Computed values

[r²SCAN+D3(BJ)-ATM] Cu3CS4 (space group No. 121), uniaxial strain ∥ [001]: +1%, transverse dimensions constant (remark: doubtful: the average over energy may be far from the value at the Fermi level itself, and can even change the other way): density of states within about 0.2 eV of the Fermi level = 0.626 states/eV per atom
[GGA-PBEsol] Y4CGe2 (space group No. 139): density of states within about 0.2 eV of the Fermi level = 0.145 states/eV per atom, shear modulus (Hill average) = 53.46 GPa, Young's modulus (Hill average) = 131.3 GPa, elastic constant C11 = 186.2 GPa, elastic constant C12 = 17.08 GPa, elastic constant C13 = 36.25 GPa